First-principles data

When Au1 Hg2 N2 Sc3 in P3̄m1, no. 164 is calculated with r2SCAN+rVV10, the density is 9.95 g cm⁻³, the formation energy with respect to competing phases is 147 meV/atom, the cohesion energy is 4.67 eV/atom and the DOS(EF) is 0.34 per eV per atom.

When Hg1 In1 in P6̄m2, no. 187 is calculated with DFT (r2SCAN), the density is 10.03 g cm⁻³, the formation energy with respect to competing phases is 35 meV/atom, the cohesion energy is 1.42 eV/atom and the DOS(EF) is 0.38 per eV per atom.

When K2HfAs6O12 in P21/c is calculated with DFT (r2SCAN), the density is 3.65 g cm⁻³, the formation energy with respect to competing phases is -4 meV/atom and the cohesion energy is 4.61 eV/atom.

We ran DFT-PBEsol on S2 Sc1 Y1 in Fd3̄m, no. 227 and found that its density is 4.40 g cm⁻³ and its DOS(EF) is 0.50 per eV per atom.

We ran r2SCAN+D4 on Bi1 Cl2 La1 O2 in P4/nmm, no. 129 and found that its density is 6.56 g cm⁻³ and its formation energy with respect to competing phases is 35 meV/atom.

We ran r2SCAN+rVV10 on Se4 Ti1 Zr1 in P2/c, no. 13 and found that its density is 5.27 g cm⁻³, its formation energy with respect to competing phases is 17 meV/atom and its cohesion energy is 5.04 eV/atom.

We ran DFT (r2SCAN) on Be1 F4 Sn1 in Pmn2₁, no. 31 and found that its density is 3.88 g cm⁻³ and its cohesion energy is 4.71 eV/atom.

We ran DFT (r2SCAN) on Cu1 O1 S1 Sc1 in P4/nmm, no. 129 and found that its density is 4.79 g cm⁻³, its formation energy with respect to competing phases is 82 meV/atom and its cohesion energy is 5.52 eV/atom.

When triclinic BiTaO₄ is calculated with DFT (r2SCAN), the density is 9.23 g cm⁻³, the formation energy with respect to competing phases is 9 meV/atom and the cohesion energy is 6.02 eV/atom. In experiments on BiTaO4 (phase not stated), the density is 9.149 g/cm³ (from XRD lattice parameters).

We ran r2SCAN+D4 on F1 Ga1 O1 in Pnma, no. 62 and found that its density is 5.16 g cm⁻³ and its formation energy with respect to competing phases is 28 meV/atom.

We ran r2SCAN+rVV10 on Ba1 I6 Tl4 in I4/mmm, no. 139 and found that its density is 6.52 g cm⁻³ and its cohesion energy is 2.92 eV/atom.

When Pb1 S4 Tl2 Zr1 in C2/c, no. 15 is calculated with DFT (r2SCAN), the density is 6.68 g cm⁻³, the formation energy with respect to competing phases is -8 meV/atom and the cohesion energy is 4.12 eV/atom.

When Cu1 P5 Sn3 Zn1 in C2, no. 5 is calculated with r2SCAN+rVV10, the density is 4.75 g cm⁻³, the formation energy with respect to competing phases is 5 meV/atom and the cohesion energy is 3.57 eV/atom.

When antifluorite K₂Se is calculated with r2SCAN+rVV10, the density is 2.35 g cm⁻³, the formation energy with respect to competing phases is -174 meV/atom and the cohesion energy is 2.81 eV/atom. Experiment gives it a density of 2.3 g/cm³ and a cohesive energy of 2.7 eV per atom (heats of formation).

When Se2 Zr1 in Fd3̄m, no. 227 is calculated with DFT (r2SCAN), the density is 5.17 g cm⁻³, the formation energy with respect to competing phases is 9 meV/atom and the cohesion energy is 5.15 eV/atom. When Se2 Zr1 (P-3m1) is measured, the cohesive energy is 5.09 eV per atom (heats of formation). When Se2 Zr1 (hexagonal, P-3m1) is measured, the density is 5.48 g/cm³.

We ran r2SCAN+rVV10 on LiAlS2 in I-42d and found that its density is 2.08 g cm⁻³, its formation energy with respect to competing phases is -77 meV/atom and its cohesion energy is 4.35 eV/atom.

We ran DFT (r2SCAN) on ZrCu in Pm-3m and found that its density is 7.40 g cm⁻³, its formation energy with respect to competing phases is 45 meV/atom, its cohesion energy is 4.90 eV/atom and its DOS(EF) is 0.51 per eV per atom. Experiment gives ZrCu (amorphous) a density of 7.3 g/cm³ (melt-spun metallic glass ribbon).

When C2 O5 Ti1 in Imm2, no. 44 is calculated with r2SCAN+D4, the density is 2.45 g cm⁻³ and the formation energy with respect to competing phases is 178 meV/atom.

When K2Hg3Sn2F12 in C2/m is calculated with r2SCAN+rVV10, the density is 6.16 g cm⁻³ and the cohesion energy is 3.60 eV/atom.

We ran r2SCAN+rVV10 on Br3 Li2 Pr1 in R3m, no. 160 and found that its density is 4.81 g cm⁻³, its formation energy with respect to competing phases is 32 meV/atom and its DOS(EF) is 0.07 per eV per atom.

We ran PBE+D3 on Li1 Se4 Ta2 in P3̄m1, no. 164 and found that its density is 8.61 g cm⁻³ and its DOS(EF) is 0.45 per eV per atom.

When Cr1 Se1 in P4/nmm, no. 129 is calculated with r2SCAN+rVV10, the density is 5.07 g cm⁻³, the formation energy with respect to competing phases is 196 meV/atom and the cohesion energy is 3.75 eV/atom. Experimentally, Cr1 Se1 (hexagonal, P63/mmc) has a density of 6.1 g/cm³ (298 K).

We ran DFT (r2SCAN) on BaZnAsH in P3m1 and found that its density is 5.61 g cm⁻³, its formation energy with respect to competing phases is -75 meV/atom and its cohesion energy is 3.05 eV/atom.

When As1 Au1 Na2 in Cmcm, no. 63 is calculated with DFT (r2SCAN), the density is 5.88 g cm⁻³, the formation energy with respect to competing phases is -76 meV/atom and the cohesion energy is 2.70 eV/atom.

When Os1 S1 Te1 in P2₁3, no. 198 is calculated with DFT (r2SCAN), the density is 10.46 g cm⁻³, the formation energy with respect to competing phases is 90 meV/atom and the cohesion energy is 4.68 eV/atom.

We ran optB86b-vdW on K2InBrCl2 in Immm and found that its density is 2.92 g cm⁻³ and its formation energy with respect to competing phases is 32 meV/atom.

We ran r2SCAN+rVV10 on Cs1 Hg1 Sb1 Se3 in Cmc2₁, no. 36 and found that its density is 6.04 g cm⁻³ and its cohesion energy is 2.70 eV/atom.

When Na1 O2 Y1 in R3̄m, no. 166 is calculated with DFT-PBEsol, the density is 4.37 g cm⁻³.

We ran DFT (r2SCAN) on C1 N2 Ta2 W1 in P3m1, no. 156 and found that its density is 15.16 g cm⁻³, its formation energy with respect to competing phases is 80 meV/atom, its cohesion energy is 7.73 eV/atom and its DOS(EF) is 0.07 per eV per atom.

We ran r2SCAN+rVV10 on Ag1 As2 Li1 Te4 in C2/m, no. 12 and found that its density is 6.19 g cm⁻³ and its cohesion energy is 2.82 eV/atom.

We ran DFT (r2SCAN) on Nb1 Pd2 Pt1 in I4/mmm, no. 139 and found that its density is 13.49 g cm⁻³, its formation energy with respect to competing phases is 18 meV/atom, its cohesion energy is 5.62 eV/atom and its DOS(EF) is 0.49 per eV per atom.

When KSb2 in C2/m is calculated with r2SCAN+rVV10, the density is 4.46 g cm⁻³, the formation energy with respect to competing phases is -11 meV/atom and the cohesion energy is 2.56 eV/atom.